DFT results

r²SCAN gives ZnAl [P63/mmc] a volume per atom of 15.2 Å^3/atom.
r2SCAN+rVV10 gives WO2F2 [Fmm2, orthorhombic] a volume per atom of 12.4 Å^3/atom.
vdW-DF3-opt2 gives Pm2GeBr2 [R-3m, rhombohedral] a volume per atom of 30.2 Å^3/atom.
r²SCAN gives Sc3SnN [Pm-3m, cubic] a volume per atom of 17.6 Å^3/atom.
r2SCAN+D4 predicts that GaPBr4Cl4 [P-4m2, tetragonal] has a volume per atom of 29.9 Å^3/atom.
r²SCAN predicts that MgCuGe [P4/nmm] has a volume per atom of 16.3 Å^3/atom.
r²SCAN gives Th2MoC2 [P21/m, monoclinic] a volume per atom of 18.5 Å^3/atom.
r2SCAN+rVV10 gives CaAlSi [P63/mmc, hexagonal] a volume per atom of 22.2 Å^3/atom.